First-principles data

At the GGA-PBE level, TaSi2CGe2 (P3m1, trigonal) (biaxially strained by -1.5% in the (0001) plane) shows a strain normal to the (0001) plane of 0.798 %.
According to GGA-PBEsol, Na2HCl (R-3m, rhombohedral) (biaxially strained by +3% in the (0001) plane) has a strain normal to the (0001) plane of -1.821 %.
According to PBE+D3(BJ), WSeTe (P-6m2, hexagonal) (biaxially strained by +1% in the (0001) plane) has a strain normal to the (0001) plane of -0.404 %.
According to PBE+D3(BJ), Hf2ZrS6 (R-3) (+2% biaxial strain in the (0001) plane) has a strain normal to the (0001) plane of -0.824 %.
According to rev-vdW-DF2, Zn3GeO4 (R3m) (-1% biaxial strain in the (0001) plane) has a strain normal to the (0001) plane of 0.827 %.
At the GGA-PBE level, MoN (molybdenum mononitride) (P63/mmc, hexagonal) (biaxially strained by +2% in the (0001) plane) shows a strain normal to the (0001) plane of -1.038 %.
According to GGA-PBE, ScInN2 (R-3m, rhombohedral) (biaxially strained by -2% in the (0001) plane) has a strain normal to the (0001) plane of 1.063 %.
At the GGA-PBEsol level, K3NaTe2O6 (P-3, trigonal) (biaxially strained by -3.6% in the (0001) plane) shows a strain normal to the (0001) plane of 1.242 %.
According to PBE+D3(BJ), 2H-tungsten(IV) selenide (biaxially strained by -3.6% in the (0001) plane) has a strain normal to the (0001) plane of 1.436 %.
According to GGA-PBEsol, NaBaBi (P-62m, hexagonal) (biaxially strained by +1.5% in the (0001) plane) has a strain normal to the (0001) plane of -0.942 %.
At the GGA-PBEsol level, GeSi13 (R3m, rhombohedral) (biaxially strained by +2.4% in the (0001) plane) shows a strain normal to the (0001) plane of -1.021 %.
At the GGA-PBEsol level, 2H-AgCoO2 (P63/mmc) (+2.25% biaxial strain in the (0001) plane) shows a strain normal to the (0001) plane of -1.384 %.